DFT-r2SCAN gives the (110) face of Sc₅CoGa₄ in No. 123 (9.1 Å thin film) a magnetic moment per atom of 0.00 μB/atom.

DFT-PBEsol gives the (101) surface of Ca5Ag4Zn in P4/mmm (10.7 Å film) a work function of 3.28 eV.

r2SCAN+SOC predicts that the (110) face of Ir₄CuAl₅ in No. 123 (6.3 Å thin film) (remark: doubtful: it includes the strain energy of another functional's geometry) has a surface energy γ of 1.98 J/m².

DFT-r2SCAN predicts that Zr₃Fe₂Si₃ in No. 63 has a mean density of states in a window of roughly ±0.4 eV centred on E_F of 0.762 states/eV per atom.

rev-vdW-DF2 gives Sn4S2OSe3Te2 in Pm a formation energy of -0.39 eV atom⁻¹.

optB88-vdW predicts that the (010) face of MnPt₂Zn₈ in No. 71 (7.0 Å thin film) (remark: not the ground state) has a mean density of states in a window of roughly ±0.2 eV centred on E_F of 0.433 states/eV per atom, a spin polarisation of the electronic states near the Fermi level of -17.44 % and a maximum site-projected spin moment of 3.764 μ_B.

mBEEF predicts that the (110) face of ordered MgSe₀.₅Te₀.₅ in No. 123 (14.3 Å thin film) has an electron affinity (EA) of 3.94 eV.

DFT-HSE06 predicts that CdZnSe2 in Pmn21 has a m_e* of 0.12 m_0.